Calculated properties

With r²SCAN, we obtain for Ba1 Gd2 O3 in C2/m, No. 12 a magnetization M of 0.0 μ_B/atom.

With GGA-PBEsol, we obtain for Au8 Mo1 in I4/mmm, No. 139 a magnetization M of 0.2 μ_B/atom.

Calculations on Fe3 Mn2 Pt1 in Cmmm, No. 65 (on the lattice of Fe3PtPd2) with r²SCAN yield a magnetization M of 2.8 μ_B/atom.

Calculations on Co1 Cu3 in R$\bar{3}$m, No. 166 with LDA yield a magnetization M of 0.3 μ_B/atom.